Simulation summary

| Formula | Symmetry | System | Functional | Remark | Lowest q = 0 optical phonon frequency ν_opt (minus sign if imaginary) [cm-1] |
|---|---|---|---|---|---|
| fluorite ceria | - | -1% uniaxial strain along [110] | DFT (PBE) | - | 254.0 |
| Ni4PtSi3 | R3 | - | MACE-MPA-0 (machine-learned potential) | - | 57.96 |
| CdI2-type hafnium diselenide | - | - | DFT-LDA | - | 100.2 |
| double perovskite Cs2CuBiCl6 | Fm-3m | at 2 GPa | PBE+D3 | - | 54.52 |
| AuPdSn2 | P-31m | - | MACE-MPA-0 (machine-learned potential) | - | 45.55 |
| rock-salt RbH | Fm-3m | +1.5% biaxial strain in the (001) plane, other dimensions held | vdW-DF-cx | - | 385.2 |
| BaPbRu2O6 | Imm2 | - | MACE-MPA-0 (machine-learned potential) | - | 17.35 |
| ZrTaSi2 | Pmm2 | - | PET-MAD-S 1.6 (machine-learned potential) | doubtful: it relaxed to a cell whose proportions differ from the given one's by over 8% | 160.9 |